HSE12 predicts that Na2Li2V4Se5S3 in Cm (remark: doubtful: it includes the strain energy of another functional's geometry) has an energy of mixing from NaLiV2S4 and NaLiV2Se4 in the P-3m1 structure of 13.59 meV/atom.